When a free-standing (100) film of 6 cation layers cut from monoclinic (P21/c) ZrO2 (1×2 cell, bare) is calculated with r2SCAN+rVV10 (remark: not checked against measurements; the k-mesh can miss a band edge), the ionisation energy (mean of both faces) is 7.53 eV, the electron affinity (mean of both faces) is 3.59 eV and the calculated band gap (counting any surface states) is 3.9 eV.
We ran r2SCAN+rVV10 on a free-standing (010) film of 6 cation layers cut from polar orthorhombic (Pca21) Hf0.5Zr0.5O2 (polar axis c, Hf and Zr in alternate planes, at +3% biaxial strain, bare) (remark: the same calculation in HSE06 missed its lab check; the k-mesh can miss a band edge) and found that its ionisation energy (from the bulk band edge, mean of both faces) is 7.93 eV.
We ran r2SCAN+rVV10 on a free-standing (-111) film of 6 cation layers cut from monoclinic (P21/c) HfO2 (bare, doped with 2 N for O and 1 O vacancy per 44 Å² cell, dopants in the middle layers) (remark: not checked against measurements; the k-mesh can miss a band edge) and found that its ionisation energy (face with the higher vacuum level) is 6.86 eV, its ionisation energy (face with the lower vacuum level) is 6.56 eV, its electron affinity (face with the higher vacuum level) is 3.75 eV, its electron affinity (face with the lower vacuum level) is 3.45 eV and its calculated band gap (counting any surface states) is 3.1 eV.